Simulation summary

Formula	Case	Method	Remark	Result
Cl* on Si-precovered, Co/Si-terminated CoSi(100) (13.7 Si*/nm²)	periodic surface cell of 1.17 square nanometres	rev-vdW-DF2	-	net Bader charge on the adsorbate -0.74 e; work function change on adsorption 0.34 eV; highest harmonic wavenumber of the adsorbate 323 cm-1
atomic H adsorbed on Si-terminated MnP-type RhSi(011) (axes b < a < c) precovered with 8.8 I per nm²	1.58 nm² cell	rev-vdW-DF2	-	net Bader charge on the adsorbate -0.10 e; work function change on adsorption -0.01 eV; highest harmonic wavenumber of the adsorbate 1493 cm-1
EtCp adsorbed on Ni/Si-terminated NiSi(111) precovered with 1.9 (EtCp) per nm²	periodic surface cell of 1.54 square nanometres	rev-vdW-DF2	-	net Bader charge on the adsorbate -1.76 e; work function change on adsorption -0.13 eV; highest harmonic wavenumber of the adsorbate 3076 cm-1
PH3 on GaAs(100)-(2×2) whose top layer is As dimers, each capped by one H	non-dissociative adsorption, θ = 0.78 nm⁻²	r²SCAN+rVV10	-	net Bader charge on the adsorbate 0.00 e; vacuum level shift on adsorption -0.16 eV
pyridine adsorbed on bare tetragonal SrTiO3(001), SrO-ended	coverage 0.83 per nm², intact	r²SCAN+rVV10	the real surface's reconstruction is left out	net Bader charge on the adsorbate -0.03 e; vacuum level shift on adsorption -0.30 eV
Pt(MeCp)Me3 adsorbed on bare Cu2O(111)	non-dissociative adsorption, θ = 0.81 nm⁻²	r²SCAN+rVV10	partly dissociated, with a bond stretched by over 18%	net Bader charge on the adsorbate -0.06 e; vacuum level shift on adsorption -0.62 eV
chd adsorbed on Ir(111) precovered with 1.9 (MeCp) per nm²	1.61 nm² cell, chd: 1,3-cyclohexadiene	rev-vdW-DF2	-	net Bader charge on the adsorbate -0.24 e; work function change on adsorption -0.30 eV; highest harmonic wavenumber of the adsorbate 3027 cm-1
atomic O on O-precovered (8.9 nm⁻²) Al/Rh-terminated RhAl(110)	periodic surface cell of 1.01 square nanometres	rev-vdW-DF2	the surface itself rearranges; the layer rearranges into a higher form than its reference, and a lower one may exist; may include a further rebuilding of the surface	net Bader charge on the adsorbate -1.51 e; work function change on adsorption -0.07 eV; highest harmonic wavenumber of the adsorbate 643 cm-1